Computed values

We ran SCAN on TiSi2O6 (C222) (remark: doubtful) and found that its electron effective mass is 3.59 m_e.
We ran WC on LiNbPt₂ (P4/mmm) ((001)-plane biaxial strain: -1%) and found that its density of states within about 0.2 eV of the Fermi level is 0.614 states/eV per atom.
We ran r2SCAN on AuCd₅Ga₄ (R3̄m) and found that its density is 8.634 g/cm³, its mean distance to the nearest neighbour is 2.962 Å, its lattice constant a is 2.962 Å, its lattice constant c is 78.83 Å and its mean distance from the Cd site to its 12 nearest neighbours is 3.049 Å.
We ran r2SCAN on PtTeSe (Pmn2₁) and found that its formation energy is -0.24 eV/atom.
When Ru₂Mn (P3̄m1) is calculated with RPA@PBEsol (remark: not the ground state; doubtful: it includes the strain energy of another functional's geometry), the formation energy is 0.24 eV/atom.
When bismuth diselenide (P1̄) (P = 1 GPa) is calculated with GAM, the electron effective mass is 0.14 m_e.
When Hf₄N₃ (R3̄m) ((0001)-plane biaxial strain: +3%) is calculated with r2SCAN, the density of states within about 0.2 eV of the Fermi level is 0.303 states/eV per atom, the energy relative to the unstrained cell is 34.52 meV/atom and the mean in-plane stress, positive in tension is 13.59 GPa.
We ran r2SCAN on Y₃O₄At (P4/mmm) and found that its formation energy is -3.48 eV/atom.
When Zr3Pt4As4 (I-42m) (on the lattice of Zr3Pt4Sb4) is calculated with HISS, the electron effective mass is 0.20 m_e.
We ran PBEsol on Ta₂AuNiCu₂In₂ (P4̄m2) and found that its bulk modulus is 171 GPa.
When Pt₆Ag₂Zn (Fmmm) ((001)-plane biaxial strain: +3.6%) is calculated with r2SCAN+SOC, the density of states within about 0.2 eV of the Fermi level is 0.861 states/eV per atom.
We ran GW (G0W0@PBE) on ZrPtS₄ (P2/m) ((100)-plane biaxial strain: +2%) and found that its computed band gap is 1.37 eV.